Computed values

| Crystal | Space group | Method | Remark | Result |
|---|---|---|---|---|
| beta-zirconium monosilicide | - | HSE06 | doubtful | mean Fermi velocity 5.792 10⁵ m/s |
| cubic HfAuNiZn | F-43m | PET-OMat-S (machine-learned potential) | - | bulk modulus 146 GPa |